Simulation summary

Q: What does r²SCAN+rVV10 give for the (11-20) Ti$_4$C$_2$GeSn surface (space group P-6m2, #187) (slab thickness = 7.8 Å)?
A: The surface energy is 2.5 J/m2.